Computed values

crystal & space group & system & method & remark & result \\
\hline
(110)-oriented Nb2BN surface & Cmcm, #63 & Nb-terminated, with N, Nb and B beneath & DFT (r2SCAN) & - & work function 3.28 eV \\
tau-boride Ni21Ta2B6 & - & dilute Sc impurity & DFT (r2SCAN) & it replaces Ta; with a chemical potential of -1.81 eV for the replaced atom & enthalpy of solution from the pure element -2.42 eV \\
Rb2Se2 & P-62m, #189 & substitutional Cl on the Se site, Wyckoff site 4h, x = 1/3, y = 2/3, z = 0.2, optimal growth conditions for forming this defect & r2SCAN+rVV10 with HSE06 band edges & - & defect formation energy at mid-gap 0.59 eV \\
2H-CuAlO2 & P63/mmc & C on O's site & hybrid DFT (HSE06) & - & trap level Et − Ev (1+/0) 0.33 eV; trap depth Ec − Et (1+/0) 3.16 eV; trap level Et − Ev (0/1−) 1.71 eV; trap depth Ec − Et (0/1−) 1.79 eV; trap level Et − Ev (1−/2−) 2.49 eV; trap depth Ec − Et (1−/2−) 1.00 eV \\
CuPrSi & P63/mmc, #194 & neutral Pr monovacancy, praseodymium-rich environment & DFT (r2SCAN) & - & formation energy without structural relaxation 4.53 eV; change in net magnetisation with 4f moments omitted 0.0 μ_B \\
SnBeAg2S4 & I-4, #82 & Sn-on-Be antisite & r2SCAN with HSE06 band edges & further charges may be stable & trap level Et − Ev (2+/0) 1.18 eV; trap depth Ec − Et (2+/0) 0.89 eV \\
lanthanum(III) tungstate (La2W3O12) & C2/c, #15 & neutral O monovacancy, Wyckoff position 8f (0.12, 0.21, 0.43), in the O-rich limit & DFT (r2SCAN) & - & formation energy without structural relaxation 5.32 eV; ΔM_tot 0.0 μ_B \\
praseodymium oxyselenide (Pr2O2Se) & P-3m1, #164 & (0001)-oriented surface, O-terminated, with Pr beneath, from the bulk band edges & hybrid DFT (HSE06) & 4f levels left out & valence band maximum below the vacuum level 5.00 eV \\